Computed values

| compound | symmetry | system | theory | remark | result |
|---|---|---|---|---|---|
| hydroxylated m-ZrO₂(-111), 4.5 bridging OH groups per nm² | - | ordered monolayer of the aminosilane C22H49NSi (O-H* + R-SiMe2(NMe2) → O-SiMe2R* + HNMe2, R = octadecyl), packing density 2.25 molecules/nm², 1 per supercell | BEEF-vdW on rev-vdW-DF2 geometries | this kind of calculation missed its lab check; such changes were mostly too negative; includes a rearrangement of the surface | WF shift vs. uncoated substrate (flat-band vacuum-level step) 0.15 eV |
| C | Fd-3m, cubic | arsenic–vacancy defect pair (As_C–V_C), net magnetization 1 μB (q = 0), 0 μB (q = -1) | HSE06 + one-dimensional multiphonon theory | from an extrapolated curve; other routes probably dominate; such values missed their lab check badly, and real capture can be far faster | hole trapping cross-section at 300 K, direct multiphonon mechanism, trap charge -1 before capture 1.4e-22 cm²; hole trapping cross-section at 150 K, direct multiphonon mechanism, trap charge -1 before capture 2.4e-22 cm²; hole trapping cross-section at 450 K, direct multiphonon mechanism, trap charge -1 before capture 1.5e-22 cm²; nonradiative hole capture coefficient at 300 K, direct multiphonon emission, for a centre initially in charge state -1 2.1e-15 cm³/s; apparent activation energy Eσ for hole capture at charge -1, from the cross-section near 300 K -0.01 eV |
| Pd6 cluster on freestanding monolayer MoS₂ with one in 16 top S atoms missing | - | most stable structure that is 3D or stands on the surface | r2SCAN+rVV10 | - | closest Pd···Pd contact within the cluster 2.59 Å; minimum distance to surface S atoms 2.34 Å; Bader net charge on the supported cluster (positive = electron-deficient) 0.15 e; cluster-projected net spin moment, Hirshfeld scheme 1.7 Bohr magnetons; cluster–support adhesion energy, E_adh (gas-phase cluster fixed in the adsorbed geometry as reference, positive for binding) 7.71 eV |
| amorphous In-Zn oxide (In:Zn = 1:2) | - | Zn atom (bonded to 4 O at 1.95 to 2.02 Å), defect-free, quenched sample 4 | LAK on r2SCAN geometries | such values missed their lab check; a learned potential made the glass | ⁶⁷Zn NMR quadrupolar coupling parameter C_Q -11.6 MHz |
| GaSb | F-43m, cubic | B substituting for Ga at the Ga core of a 30° Shockley partial, Burgers vector 1/6⟨112⟩, line along ⟨110⟩, glide plane (111), core structure: glide set, with its core atoms paired along the line, one defect per 17.3 Å of line | HSE06 on r2SCAN geometries | the same calculation in r2SCAN missed its lab check in Si; an electronic state is unsure | dislocation binding energy for a Fermi level 0.1 eV above the valence band maximum, positive if attractive 0.36 eV; dislocation binding energy for a Fermi level 0.69 eV above the valence band maximum, positive if attractive 0.36 eV |
| rhombohedral LaAlO3 | R-3c | Cu on Al's site, net spin 1 μB at charge -1 and 0 μB at charge -2 | r²SCAN | this method missed its lab check | E(-1/-2) - E_VBM 3.45 eV; E_CBM - E(-1/-2) 0.94 eV |
| amorphous In-Ga oxide (In:Ga = 2:1) | - | O atom (bonded to 2 In and 2 Ga; 2.54 Å from the defect) at interstitial H (charge +1; as a hydroxyl; nearest metals In at 2.5 Å, In at 2.7 Å, Ga at 2.7 Å, In at 2.7 Å and In at 2.9 Å) | HSE06 on r2SCAN geometries | such values missed their lab check; a learned potential made the glass | NQCC C_Q for ¹⁷O -2.36 MHz |
| hydroxylated hexagonal La₂O₃(0001) surface with 10.0 OH/nm² | - | reaction O-AlMe2* + H2O → O-AlMe(OH)* + CH4 (co-reactant's ligand exchange; following O-H* + AlMe3 → O-AlMe2* + CH4; the grafted Al is bonded to one O and one OH of the surface), A = 1.20 nm² per surface cell | transition-state theory on r2SCAN+rVV10 | this method missed its lab check on barriers; a higher saddle may lie on the way; the barrier may be largely the molecule's release from another site | common logarithm of the rate constant in s⁻¹ for the adsorbed reactant to cross the barrier at 400 °C 5.1 |
| amorphous Ga-Zn mixed oxide with a molar Ga-to-Zn ratio of 2:1 | - | Ga atom (neighbours O at 1.81, 1.84 and 1.91 Å; H at 1.54 Å; nearest metal Zn at 3.03 Å; 1.54 Å from the defect) at an O vacancy holding one H (charge +1; as H on metal; the missing O was bonded to 2 Ga and 1 Zn; nearest metals Ga at 2.1 Å, Zn at 2.4 Å, Ga at 2.5 Å, Ga at 2.6 Å and Zn at 3.2 Å) | r²SCAN | such values missed their lab check; a learned potential made the glass | NQCC C_Q for Ga-71 26.6 MHz; EFG tensor asymmetry 0.46 |
| amorphous In-Ga-Zn oxide (In:Ga:Zn = 1:3:2) | - | O atom (bonded to 2 Ga and 2 Zn at 1.83 to 2.24 Å), defect-free, quenched sample 8 | r2SCAN with semicore states | such values missed their lab check; a learned potential made the glass | NQCC C_Q for ¹⁷O 2.72 MHz |
| amorphous InGaZnO4 | - | reaction Zn-O + H2 → Zn-H + H-O of one molecule with one Zn-O bond, at one 2.06 Å bond picked as typical, with the attacked Zn bonded to 5 O, and the leaving O to 2 Zn and 2 In at angles of 84°, 115° and 138° to the bond | transition-state theory on r2SCAN+rVV10 | not checked against measurements; a learned potential made the glass; reducing the cations instead may be far more favourable; no tunnelling or back reaction | lg A at 25 °C (prefactor A in s⁻¹, incl. ZPVE contribution) 13.4; lg A at 400 °C (prefactor A in s⁻¹, incl. ZPVE contribution) 12.9; lg A at 900 °C (prefactor A in s⁻¹, incl. ZPVE contribution) 12.7 |
| Si0.5Ge0.5(100)-(2×1), with one Cl on each dimer atom | - | N atom (bonded to 2 C, and to Ge of the surface) of intact adsorbed pyridine, coverage 0.82 per nm² | HSE06 ΔSCF on r2SCAN+rVV10 geometries | not checked against measurements; one random arrangement of the alloy; a bond of the surface opens; less sure, as electrons probably drifted into a level that the hole pulls down | N 1s chemical shift relative to N bonded to 2 C in gas-phase C5H5N 1.79 eV |
| Hf on Ga's site near the interface of amorphous HfO2 on amorphous InGa3Zn2O8 | - | 1.4 Å into the amorphous InGa3Zn2O8 from interface 1, at a site bonded to 5 O, Fermi level at the VBM of amorphous InGa3Zn2O8, against hcp Hf and α-Ga | r²SCAN | one site in one model; includes a wider rearrangement of the stack; not converged with the cell's size; not checked against measurements | formation energy, charge state +1 -6.73 eV |
| TiSi2 | Fddd | free-standing 1.24 nm thick (010) film, with a the shortest axis and c the longest, 18 atomic layers, both faces Si-terminated and cut 0.72 Å above the next Ti layer, with 4.9 H atoms/nm² adsorbed in an ordered layer on the top face | r²SCAN | this method missed its lab check on elements' work functions | average work function of the top and bottom surfaces 4.48 eV |
| amorphous In-Zn mixed oxide with a molar In-to-Zn ratio of 5:1 | - | In atom (bonded to 5 O; 3.70 Å from the defect) at an O vacancy (charge +2; the missing O was bonded to 3 In; nearest metals In at 2.3 Å, In at 2.4 Å, In at 2.4 Å, In at 3.2 Å and In at 3.5 Å) | LAK on r2SCAN geometries | such values missed their lab check, which had only other elements; a learned potential made the glass | C_Q(¹¹⁵In) 203 MHz |
| the aqueous cleavage of the Si-H bond of Si(GeH3)3-H (a cluster model of SiGe) by NH2O⁻ | - | 3 further explicit waters, etchant at 1 mol/L, associative path | ωB97M-V/C-PCM//B3LYP-D4 | this method missed its lab check | Gibbs free energy of the reactant complex relative to the separated reactants at 25 °C 41.6 kJ/mol; Gibbs free energy of the intermediate (adduct) relative to the separated reactants at 25 °C -4.9 kJ/mol; Gibbs energy change from the separated reactants to transition state 2 (Si–H bond scission accompanied by hydrogen transfer) at 25 °C 76.9 kJ/mol; ΔGPC relative to isolated reactants (T = 25 °C) -59.2 kJ/mol |
| AlAs (F-43m) with Ge on 6.25% of the Al sites (1.4×10²¹ cm⁻³) | - | periodic array of neutral dopants, at the undoped r2SCAN lattice, no spin-orbit coupling | HSE06 on r2SCAN geometries | not checked against measurements | mag. moment/dopant 0.96 Bohr magnetons; μ(Ge) 0.15 Bohr magnetons; magnetic moment on the nearest neighbors of Ge 0.24 Bohr magnetons |
| amorphous mixed oxide of indium, gallium and zinc in the atomic proportions 4:1:1 | - | O atom (bonded to 3 In and 1 Ga at 1.88 to 2.47 Å), defect-free, melt-quenched sample 5 | r2SCAN with semicore states | such values missed their lab check; a learned potential made the glass | NQCC C_Q for ¹⁷O 2.52 MHz |
| wurtzite ZnO with Zr on 2.08% of the cation sites and compensating vacancies on 2.08% of the cation sites | - | stress-free, one quasi-random Zn46ZrO48 cell, lowest unconstrained path found for polarization reversal in 48 formula units | r²SCAN | not checked against measurements | transition-state energy for polarization switching, relative to the initial polar state 50.1 meV per formula unit |
| the reaction MoCp2Cl2* → Mo(cyclo[CCHCHCHCH])CpCl2* + H* on Mo(110) precovered with 9.1 CO per nm² | - | 1.75 nm² cell | rev-vdW-DF2 | this method missed its lab check on clean surfaces' barriers; any barrier to entering the layer is left out | apparent activation energy relative to the gas-phase reactant -0.98 eV |
| Rh(acac)(CO)₂* → Rh(acac)(CO)* + CO* on Rh(211) with 4.5 Si per nm² preadsorbed | - | 1.78 nm² cell, acac: acetylacetonate | RPBE//rev-vdW-DF2 | it binds differently on the clean surface | ΔETS relative to the clean surface (gas-phase reference for both) 1.72 eV |
| (001)-oriented silicon (2×1 surface, bare apart from the active site) | - | band of the Si-Cl stretch of Cl bonded to Si (one mode per cell) at the reacting site before the step Cl* + H* → HCl(g) (at the two atoms of one dimer (Si-Cl and Si-H)), in-plane cell area of 2.4 nm² | GGA-PBEsol | - | harmonic vibrational frequency 509 1/cm |
| ligand redistribution BBr₃(g) + TiCl₄(g) → BBr₂Cl(g) + TiBrCl₃(g) | - | - | transition-state theory with Eckart tunneling on r2SCAN-D4//ωB97X-D3(BJ) | not checked against measurements | log10 of the bimolecular rate constant in cm³/(molecule·s) at 100 °C (high-pressure limit) -20.0; log10 of the bimolecular rate constant in cm³/(molecule·s) at 200 °C (high-pressure limit) -18.9; log10 of the bimolecular rate constant in cm³/(molecule·s) at 300 °C (high-pressure limit) -18.2; log10 of the bimolecular rate constant in cm³/(molecule·s) at 400 °C (high-pressure limit) -17.6 |
| amorphous HfO₂ on single-layer WS₂ | - | interstitial H (charge +1; 0.5 Å into the amorphous HfO2 from the interface; nearest its centre are H at 0.0 Å, O at 1.0 Å and O at 2.3 Å) in a stack | PBEsol on HSE06+D3(BJ) geometries | atoms' shifts narrowly missed their lab check; one small model of the interface | defect-induced initial-state ΔEB(S 2p) for one atom at a distance of 3.7 Å from the defect center 0.02 eV; defect-induced initial-state ΔEB(W 4f) for one atom at a distance of 3.8 Å from the defect center 0.10 eV; defect-induced initial-state ΔEB(O 1s) for one atom at a distance of 3.9 Å from the defect center 0.30 eV |
| amorphous mixed oxide of indium, gallium and zinc in the atomic proportions 1:4:1 | - | In atom (bonded to 5 O; 3.99 Å from the defect) at an O vacancy holding two H (charge +2; as one H on metal and a hydroxyl; the missing O was bonded to 2 Ga and 1 Zn; nearest metals Ga at 1.8 Å, Ga at 1.9 Å, Zn at 2.6 Å, Ga at 2.9 Å and Ga at 3.7 Å) | r²SCAN | not checked against measurements; a learned potential made the glass; without the cell's charged background, about 0.2 eV higher per unit of positive charge; with the core hole its sign may differ | In 1s BE shift (initial state only) vs. mean In BE of the defect-free film -0.12 eV; In 1s BE shift (initial state only, same atom, defective minus pristine) 0.24 eV |
| AlAs | F-43m, cubic | hydrogen interstitial at the As-core 90-degree Shockley partial, Burgers vector 1/6⟨112⟩, line along ⟨110⟩, glide plane (111), core structure: glide set, with the double-period reconstruction, one defect per 16.1 Å of line | HSE06 on r2SCAN geometries | the same calculation in r2SCAN missed its lab check in Si; includes the potential of a charged line, which depends on the cell | dislocation binding energy for a Fermi level 0.77 eV above the valence band maximum, positive if attractive 0.74 eV; dislocation binding energy for a Fermi level 1.45 eV above the valence band maximum, positive if attractive 1.40 eV |
| 4H-SiC(0001)–H (one H per topmost Si) after I substitution at 12.2 sites per nm² | - | reaction H(surface) + HI(g) → I(surface) + H2(g), surface area of 0.98 nm² per cell | HSE06//r2SCAN+rVV10 | r2SCAN+rVV10 missed its lab check on metals; a rebuilt layer, which a real surface needn't reach; on the hexagonally stacked one of this polytype's two terraces | ΔEr averaged over coverage from 0 to this value 1.05 eV; coverage-averaged reaction energy, 9.2 nm⁻² → this coverage 2.67 eV |
| OH-terminated α-cristobalite SiO₂(101) with 4.9 single Si-OH groups per nm² | - | band of the bend of OH bonded to Si (mixed with the motion of the slab's own bonds; the lower in wavenumber of 2 such; one mode per cell) at the reacting site after the step Mo(CO)6 → Mo(CO)5* + CO, in-plane cell area of 1.6 nm² | rev-vdW-DF2 | such values missed their lab check in r2SCAN+rVV10; the product may have lower forms; less sure, as it couples to atoms that were held | harmonic vibrational frequency 813 1/cm |
| O vacancy decorated with 2 F atoms in the interfacial region of Al₂O₃ on cation-terminated In₀.₅Ga₀.₅As(001) | - | 0.1 Å into the In₀.₅Ga₀.₅As from interface 1, its upper cation-terminated (001) face against Al₂O₃ | HSE | one site in one model; a nearby site is lower; a lower state of another sort isn't counted; not checked against measurements | binding energy against dissociation into 2 free F atoms (positive = bound), with charge 0 conserved 8.98 eV; energy to remove 2 F atoms to the free-atom limit, Fermi level at the top of the In₀.₅Ga₀.₅As valence band 8.98 eV; binding energy relative to 2 free F atoms (positive if bound), Fermi level at mid-gap of In₀.₅Ga₀.₅As 8.98 eV; binding energy relative to 2 free F atoms (positive if bound), Fermi level at the CBM of In₀.₅Ga₀.₅As 8.98 eV |
| amorphous In-Ga-Zn oxide (In:Ga:Zn = 2:1:2) | - | Zn atom (bonded to 4 O; 2.36 Å from the defect) at interstitial H (charge -1; as a hydroxyl; nearest metals Zn at 2.4 Å, In at 2.5 Å, Zn at 2.6 Å, Zn at 3.0 Å and In at 3.0 Å) | r²SCAN | such values missed their lab check; a learned potential made the glass; it may ionize in a larger cell; metals trap two of the electrons, and in HSE06 such forms are almost never as stable as charge +1; includes a lasting rearrangement of the glass; the sign means little, as η is near 1 | ⁶⁷Zn NMR quadrupolar coupling parameter C_Q -11.5 MHz; EFG tensor asymmetry 0.91 |
| cubic Y₂O₃ | Ia-3, cubic | nitrogen–vacancy defect pair (N_O–V_Y), charge -3, spin 1/2, on the Y site with 6 O at a mean 2.28 Å, about C1 symmetry, nucleus: N with 3 Y at 2.22 to 2.31 Å, part of the defect and with the most spin | r2SCAN on HSE06 geometries | in a test radical the isotropic part was over 25% off the all-electron value | ¹⁴N isotropic hyperfine coupling constant 40.0 MHz; nitrogen-14 anisotropic hyperfine parameter (A∥ − a)/2 36.3 MHz |
| Co | Fm-3m, cubic | close-packed B-type step (triangular microfacet) on the (111) surface, no reconstruction, monolayer-high, from the (553) vicinal surface with 9.2 Å wide terraces | LDA on rescaled PBEsol geometries | the same calculation in r2SCAN+rVV10 missed its lab check | formation energy per step-edge period 498 meV; step energy per unit length 205.4 meV/Å |